Computed values

Compound & Space group & System & Theory & Remark & Result \\
\hline
Hf$_2$GaC & P6$_3$/mmc, hexagonal & - & PET-OMat-S (machine-learned potential) & - & elastic constant C$_{44}$ 91.05 GPa; ν$_H$ 0.232; longitudinal sound speed in the polycrystalline material 4.746 km/s; transverse sound velocity v$_t$ of the polycrystalline aggregate 2.802 km/s; Debye temperature from elastic constants 363.2 K \\
ZnPS$_3$ & - & two-dimensional crystal & TASK & - & E$_{vac}$ − E$_{VBM}$ 6.7 eV \\
UNi4Sn & F-43m & neutral Ni-on-Sn antisite, 24-atom cell & LDA & - & average DOS within approximately ±0.4 eV of the Fermi level 1.592 states/eV per atom; largest atomic spin magnetic moment 0.011 μB \\
Mg$_2$Ta$_2$O$_7$ (010) & P-1, triclinic & 5.1 Å thick & HSE & - & E$_{vac}$ − E$_{VBM}$ 7.9 eV \\
Ti$_2$VSi$_2$Ge & Cmmm, orthorhombic & neutral vanadium antisite on the Ge site, pure-element reservoirs, 36-atom supercell & r2SCAN+D3(BJ)-ATM+SOC & doubtful: it includes the strain energy of another functional's geometry & E$_f$ 0.6 eV \\
Y3Pd2Ga3Ge & P-62m & - & SCAN+rVV10 & doubtful: it includes the strain energy of another functional's geometry & enthalpy of formation -0.9 eV per atom \\
Ba$_8$Pd$_3$Cu & R-3m, rhombohedral & neutral Ba-site vacancy (next to 3 Pd), simulation box of 24 atoms & r²SCAN & - & average DOS within approximately ±0.4 eV of the Fermi level 0.710 states/eV per atom \\
TaPtGe & P2$_1$/m, monoclinic & - & HSE & - & average DOS within approximately ±0.4 eV of the Fermi level 0.266 states/eV per atom; isotropic shear modulus μ (Hill approximation) 84.71 GPa; modulus of elasticity (Hill average) 223.0 GPa; ν$_H$ 0.316; longitudinal sound speed in the polycrystalline material 4.513 km/s; transverse sound velocity v$_t$ of the polycrystalline aggregate 2.341 km/s \\
Sc$_3$Ga (0001) & P6$_3$/mmc, hexagonal & 9.8 Å thick & vdW-DF & - & work function φ 3.1 eV \\
Ge$_3$Si$_5$C$_6$ & Cm, monoclinic & neutral Ge-site vacancy (next to 3 C), simulation box of 42 atoms & r²SCAN & - & maximum host-atom displacement 0.262 Å \\
Hf4Zr2CN5 & C2/m & - & r2SCAN+SOC & - & average DOS within approximately ±0.4 eV of the Fermi level 0.277 states/eV per atom \\
BaCu$_2$In (10-10) & P6$_3$/mmc, hexagonal & 11.7 Å thick & LDA & - & work function φ 3.1 eV \\
Au$_3$In$_2$Sb (010) & Cmcm, orthorhombic & 11.1 Å thick & HSEsol & - & computed VBM–CBM gap 0.0 eV \\
vanadium digermanide (11-20) & P6$_2$22, hexagonal & 8.7 Å thick & r²SCAN & - & work function φ 4.3 eV \\
Ag$_2$N$_2$C$_2$SO & Pm, monoclinic & - & rev-vdW-DF2 & - & enthalpy of formation 0.0 eV per atom \\
MgZrN2 & I41/amd & (110) surface, 11.0 Å film & LDA & doubtful: it includes the strain energy of another functional's geometry & surface formation energy 2.8 J/m² \\
Ti$_2$Rh & I4/mmm, tetragonal & - & r2SCAN+D3(BJ) & - & average DOS within approximately ±0.4 eV of the Fermi level 0.543 states/eV per atom \\
Ta3Ir3RuAl & I4/mmm & - & r²SCAN & - & ρ$_{calc}$ 16.95 g/cm³; mean nearest-neighbour distance 2.697 Å; unit-cell parameter a 4.139 Å; c lattice constant 28.55 Å; average bond length from Ru to its 13 closest atoms 2.778 Å; average bond length from Ir to its 13 closest atoms 2.868 Å \\
Y3Cu4Zn2 & C2/m & (010) surface, 8.5 Å film & r2SCAN+rVV10 & - & work function φ 3.6 eV \\
BaPd6Si4 & P-6m2 & As substituting for Si (8-fold site), 1 in 12 & r²SCAN & - & average DOS within approximately ±0.4 eV of the Fermi level 0.405 states/eV per atom \\
Cd$_3$Zn$_5$Se$_8$ & Pmm2, orthorhombic & neutral Cd antisite on the Zn site (site 1 of 5), simulation box of 32 atoms & r²SCAN & - & mean radial shift ⟨Δr⟩ of the defect's first neighbours (negative if inward) 0.154 Å; maximum host-atom displacement 0.163 Å \\
Nb$_3$MoS$_7$Se & R3m, rhombohedral & neutral S-site vacancy (site 4 of 7), simulation box of 36 atoms & r2SCAN+SOC & - & average DOS within approximately ±0.4 eV of the Fermi level 0.493 states/eV per atom \\
IrNiAg$_5$ & Cm, monoclinic & - & r²SCAN & - & average bond length from Ag to its 12 closest atoms 2.823 Å \\
CsCl-type TmCd & Pm-3m, cubic & - & HSE & - & total magnetic moment per atom 0.8 μB/atom \\